DFT results

compound & space group & method & electric field gradient (EFG) Vzz at phosphorus nuclei [×10²¹ V/m²] & EFG asymmetry parameter η at the P site & electric field gradient (EFG) Vzz at sulfur nuclei [×10²¹ V/m²] & EFG asymmetry parameter η at the S site & magnitude of CQ(S) [MHz] & highest pure quadrupole resonance frequency of sulfur [MHz] \\
\hline
Th6PSe3S2 & C2/m, No. 12 & r2SCAN+rVV10 & 0.38 & 0.31 & 0.40 & 0.00 & 0.668 & 0.334 \\